V3CrMo in Cmcm by rev-vdW-DF2 (remark: doubtful: it includes the strain energy of another functional's geometry) -> energy of mixing ΔE_mix (reference states: V3Cr2 and V3Mo2, both in space group I4/mmm) 21.38 meV atom⁻¹